Computed values

Lu3SbO3 (space group C2/m) by HISS => computed band gap 0.81 eV
B2 IrAl, at p = 16 GPa by r2SCAN => V/N 12.7 Å³/atom
Mn4Fe2GaSn (space group Pmmm) by PBEsol => density of states N(E) averaged over approximately E_F ± 0.2 eV 0.881 states/eV per atom, spin polarisation in the vicinity of the Fermi level 14.15 %, Hill-averaged shear modulus G_H 60.33 GPa, Hill Young's modulus E_H 161.2 GPa, largest local spin magnetic moment μ_spin 2.256 μ_B, polycrystalline Poisson's ratio ν (Hill average) 0.336
FeCo5Al4 (space group P4/mmm) by PBEsol => incompressibility 197 GPa
bismuth telluride (space group C2/m), at p = 1.5 GPa by rev-vdW-DF2 => a-axis length 15.54 Å, cell length b 4.309 Å, c lattice constant 9.690 Å, D_calc 8.212 g cm⁻³, average nearest-neighbour interatomic distance 2.994 Å, shortest Bi–neighbor distance in the first coordination shell 2.977 Å [experimental value: Bi2Te3 (tetradymite structure, R-3m) at ambient pressure: density 7.86 g/cm³ (from X-ray cell)]
Mg2AgCl5 (space group Cmcm) by optB88-vdW (remark: doubtful: it includes the strain energy of another functional's geometry) => E_f -1.70 eV per atom
Ti5Ni4Al (space group P4/mmm) by MACE-MPA-0 (machine-learned potential) => lowest Γ-point phonon frequency excluding acoustic modes (imaginary reported as negative) 55.71 cm⁻¹
Sr3MnN3 (space group P6_3/m), antiferromagnetic order between adjacent (0001) planes by r2SCAN => D_calc 4.455 g cm⁻³, average nearest-neighbour interatomic distance 2.131 Å
CaRuCuSi2 (space group I-4m2) by HSE06 => computed band gap 0.00 eV
MgZrZn (space group P4/nmm), at the lattice parameters of MgZrAg by PBEsol => C33 78.27 GPa, C44 54.20 GPa, polycrystalline Poisson's ratio ν (Hill average) 0.276, polycrystalline longitudinal sound velocity 4.191 km/s, shear sound speed (polycrystalline) 2.331 km/s, θ_D from elastic constants 285.0 K
ZrTiFe2Ir2In2 (space group P-4m2) by r2SCAN (remark: doubtful: the gap is so narrow that the bands may be crossed or inverted) => computed band gap 0.02 eV
Ca2MnS3 (space group P-3m1) by PBEsol (remark: not the ground state) => V/N 20.3 Å³/atom
PbCd2S3 (space group C2/c) by r2SCAN-L => harmonic mean of the directional hole effective masses 0.364 m0
Ti8Pb (space group I4/mmm) by r2SCAN => D_calc 6.060 g cm⁻³, average nearest-neighbour interatomic distance 2.825 Å, a-axis length 9.076 Å, c lattice constant 3.926 Å, ⟨d_NN⟩ (Pb site, 12-fold coordination) 3.009 Å
Mg2ZrTiIr2Zn2 (space group P-4m2) by PBEsol => density of states N(E) averaged over approximately E_F ± 0.2 eV 0.710 states/eV per atom, Hill-averaged shear modulus G_H 50.42 GPa, Hill Young's modulus E_H 135.3 GPa, C11 227.6 GPa, C12 71.91 GPa, C13 125.9 GPa
Rb2CsNbO4 (space group I-4) by LDA (remark: doubtful: it includes the strain energy of another functional's geometry) => total-energy difference E − E(ordered I-42m) 19.29 meV/atom